Calculated properties

We ran DFT-r2SCAN on the (11-20) face of Zn (space group P6<sub>3</sub>/mmc) (step-cut slab, t = 15.7 Å, 2D cell 4.52 × 9.84 Å, Zn atom nearest the vacuum) (remark: may depend on the slab's thickness) and found that its Bader effective charge Q is -0.01 e and its d<sub>min</sub>(Zn-Zn) is 2.557 Å.